Computed values

Crystal & Space group & Theory & Spin moment per Ta atom [μ_B] & Spin moment per V atom [μ_B] \\
\hline
C15 TaV2 & Fd-3m & optB86b-vdW & 0.00 & 0.00 \\